Ba3Cu2O5 in Immm by GGA-PBEsol (remark: without LO-TO splitting) => highest-frequency Γ mode without LO–TO splitting 481 cm^-1
Bi2SO6 in Ccce by r²SCAN+D3(BJ)-ATM => volume per atom 13.2 Å3/atom